Calculated properties

| formula | symmetry | case | method | remark | lattice thermal conductivity at 200 K [W/(m K)] | lattice thermal conductivity at 400 K [W/(m K)] | lattice thermal conductivity at 600 K [W/(m K)] |
|---|---|---|---|---|---|---|---|
| C | Fd-3m | Gd on C's site, charge -1, no free-carrier scattering, 1e20 defects/cm³ | HSE06 (partly with r2SCAN force constants) + T-matrix and Boltzmann transport | the same calculation in r2SCAN missed its lab check on dopants that give free carriers; from a small supercell, whose images affect the defect strongly | 377 | 391 | 375 |
| 3C-silicon carbide | - | Sn$_{\mathrm{C}}$ center, charge state 0, 1×10²⁰ defects per cm³ | HSE06 (partly with r2SCAN force constants) + T-matrix and Boltzmann transport | the same calculation in r2SCAN missed its lab check; may not be converged in the phonon mesh | 231 | 152 | 115 |
| indium gallium zinc oxide | R3m, rhombohedral | vacant O lattice site, ordered cell, site: O (nearest neighbors 1 Ga, 3 In), charge state: +2, defect conc.: 1e20 cm^-3, carrier scattering excluded, directional avg. | r2SCAN + T-matrix and Boltzmann transport | this method missed its lab check on dopants that give free carriers; the defect's scattering is probably a little low; the real, disordered material conducts heat much less well; a lower structure may have been missed; this charge state may not be the stable one | 33.5 | 15.0 | 9.87 |
| aluminum nitride | - | Ge$_{\mathrm{Al}}$ center, q = +1, defect density 1×10²⁰ cm⁻³, without phonon-carrier scattering, orientational average | HSE06 (partly with r2SCAN force constants) + T-matrix and Boltzmann transport | the same calculation in r2SCAN missed its lab check on dopants that give free carriers; the defect's scattering is probably a little low | 293 | 142 | 96.3 |
| beta-gallium oxide | C2/m, monoclinic | Cu$_{\mathrm{Ga}}$ center, neutral defect with 2 unpaired electrons on the octahedrally coordinated Ga site, at 1×10²⁰ cm⁻³, orientation-averaged | HSE06 (partly with r2SCAN force constants) + T-matrix and Boltzmann transport | the same calculation in r2SCAN missed its lab check; leaves out scattering by the defect's spin or reorientation | 26.4 | 11.5 | 7.45 |
| bixbyite indium oxide | - | Be$_{\mathrm{In}}$ center, Be displaced from the C2 In site on relaxation, q = -1, without phonon-carrier scattering, 1×10²⁰ defects/cm³ | PBEsol (partly with r2SCAN force constants) + T-matrix and Boltzmann transport | the same calculation in r2SCAN missed its lab check on dopants that give free carriers; the defect's scattering is probably a little low | 16.6 | 8.08 | 5.59 |